First-principles data

When SiGeN2O in P2_1, #4 is calculated with SevenNet-0 (machine-learned potential), the bulk modulus B is 96 GPa.
When a two-dimensional (2D) nanosheet of GeBrI in P3m1, #156 (2-layer-thick film) is calculated with HSE06@PBE (remark: doubtful), the VBM depth below vacuum is 6.05 eV.